formula	case	theory	remark	core-level N 1s binding-energy shift (relative to N bonded to 2 C and Sn in gaseous Sn(NMe2)4) [eV]
α-cristobalite SiO2(101) with 4.9 single silanols per nm²	N atom (in C4H14N3Sn; bonded to 2 C and Sn; one of 2 alike) of the adsorbed product of the step O-Sn(NMe2)3* + NH3 → O-Sn(NH2)(NMe2)2* + HNMe2 (earlier: Sn(NMe2)4 binds at O-H and loses NMe2 as HNMe2), coverage 0.61 per nm²	PBEsol ΔSCF on r²SCAN+rVV10 geometries	not checked against measurements; the product may have lower forms	0.73